Compound & Symmetry & System & Functional & Energy relative to the unstrained cell [meV/atom] & Uniaxial stress, positive in tension [GPa] \\
\hline
Zn2SnGeO6 & C2/m & +2% uniaxial strain along [001] & r2SCAN meta-GGA & 3.117 & 4.615 \\